Computed values

Formula  Symmetry  Functional  Result
WRh2Pt  I4/mmm  r²SCAN  EFG tensor eigenvalue V_zz for Rh -0.73 ×10²¹ V/m²; η of the EFG at Rh 0.00
ZrAgSn  Pnma  r²SCAN  EFG tensor eigenvalue V_zz for Sn 7.67 ×10²¹ V/m²; η of the EFG at Sn 0.21
HfMnSi  P4/nmm  r²SCAN  EFG tensor eigenvalue V_zz for Hf -10.2 ×10²¹ V/m²; η of the EFG at Hf 0.00; magnitude of C_Q(Hf) 832 MHz; highest Hf NQR frequency 178 MHz; EFG tensor eigenvalue V_zz for Mn 0.82 ×10²¹ V/m²; η of the EFG at Mn 0.00
BaRh3Ga2  P6/mmm  r²SCAN  EFG tensor eigenvalue V_zz for Ga -8.44 ×10²¹ V/m²; η of the EFG at Ga 0.00; magnitude of C_Q(Ga) 34.9 MHz; highest Ga NQR frequency 17.4 MHz
hexagonal ZnIn₃Ga₃Ge₂  P-62m  r²SCAN  EFG tensor eigenvalue V_zz for Zn -0.33 ×10²¹ V/m²; η of the EFG at Zn 0.00; magnitude of C_Q(Zn) 0.973 MHz; highest Zn NQR frequency 0.292 MHz; EFG tensor eigenvalue V_zz for In 2.85 ×10²¹ V/m²; η of the EFG at In 0.82
tetragonal ZrRuPdGa  I-4m2  r²SCAN  EFG tensor eigenvalue V_zz for Zr -0.22 ×10²¹ V/m²; η of the EFG at Zr 0.00; magnitude of C_Q(Zr) 0.950 MHz; highest Zr NQR frequency 0.285 MHz; EFG tensor eigenvalue V_zz for Ru 2.25 ×10²¹ V/m²; η of the EFG at Ru 0.00
CeAgBr6  P-1  r2SCAN+rVV10  EFG tensor eigenvalue V_zz for Ag -3.59 ×10²¹ V/m²; η of the EFG at Ag 0.86
Ba2FeAs2  Ibam  r2SCAN+rVV10  EFG tensor eigenvalue V_zz for As -1.07 ×10²¹ V/m²; η of the EFG at As 0.55; magnitude of C_Q(As) 8.05 MHz; highest As NQR frequency 4.23 MHz
tetragonal YMg₄Ni₂  P4₂/mnm  r²SCAN  EFG tensor eigenvalue V_zz for Y -4.00 ×10²¹ V/m²; η of the EFG at Y 0.28; EFG tensor eigenvalue V_zz for Mg 1.14 ×10²¹ V/m²; η of the EFG at Mg 0.18; magnitude of C_Q(Mg) 5.51 MHz; highest Mg NQR frequency 1.64 MHz
hexagonal Sc₂ZrAl₆  P6/mmm  r²SCAN  EFG tensor eigenvalue V_zz for Sc -3.27 ×10²¹ V/m²; η of the EFG at Sc 0.00; magnitude of C_Q(Sc) 17.4 MHz; highest Sc NQR frequency 3.73 MHz; EFG tensor eigenvalue V_zz for Zr -9.22 ×10²¹ V/m²; η of the EFG at Zr 0.00
triclinic Sr₂Ru₃O₁₀  P-1  r²SCAN  EFG tensor eigenvalue V_zz for Sr -7.84 ×10²¹ V/m²; η of the EFG at Sr 0.86; magnitude of C_Q(Sr) 57.8 MHz; highest Sr NQR frequency 9.04 MHz
orthorhombic MnPd₃Al  Cmcm  r²SCAN  EFG tensor eigenvalue V_zz for Mn 0.64 ×10²¹ V/m²; η of the EFG at Mn 0.61; magnitude of C_Q(Mn) 5.12 MHz; highest Mn NQR frequency 1.44 MHz; EFG tensor eigenvalue V_zz for Al 0.36 ×10²¹ V/m²; η of the EFG at Al 0.27
PaSiO4F  C2/m  r²SCAN  EFG tensor eigenvalue V_zz for Pa 16.0 ×10²¹ V/m²; η of the EFG at Pa 0.45; EFG tensor eigenvalue V_zz for Si 1.94 ×10²¹ V/m²; η of the EFG at Si 0.50; EFG tensor eigenvalue V_zz for F 4.47 ×10²¹ V/m²; η of the EFG at F 0.17
tetragonal Zn₁₂In  I4/mmm  r²SCAN  EFG tensor eigenvalue V_zz for In 5.33 ×10²¹ V/m²; η of the EFG at In 0.00; magnitude of C_Q(In) 99.5 MHz; highest In NQR frequency 16.6 MHz
Rb4Y3PaSe8  R-3m  r2SCAN+rVV10  EFG tensor eigenvalue V_zz for Y 1.26 ×10²¹ V/m²; η of the EFG at Y 0.50
tetragonal Sc₂RuBi  P4/mmm  r²SCAN  EFG tensor eigenvalue V_zz for Sc 0.75 ×10²¹ V/m²; η of the EFG at Sc 0.00; magnitude of C_Q(Sc) 3.99 MHz; highest Sc NQR frequency 0.854 MHz; EFG tensor eigenvalue V_zz for Ru 8.47 ×10²¹ V/m²; η of the EFG at Ru 0.00